Computed values

Compound, Space group, Case, Functional, Result
Ag1 Au1 Ga1 In1 Te4, "I-4, tetragonal", temperature: 300, Boltzmann equation in r2SCAN+rVV10, "mean width of the phonons, as a share of their frequency, at 300 K by the Boltzmann equation in r2SCAN 8.58 %"
La2 Ni1 Os3, "R-3m, rhombohedral", -, fully quasi-harmonic phonons in HSE06 (with r2SCAN's k-mesh correction), mean linear thermal expansion at 300 K in the full quasi-harmonic approximation by HSE06 9.2 10⁻⁶/K
Ta2VRe2, P4/mmm, (105) surface, r2SCAN, surface energy 3.28 J/m2
(114)-oriented Rh2 Te1 surface, "I4/mmm, tetragonal", -, r2SCAN, work function 4.65 eV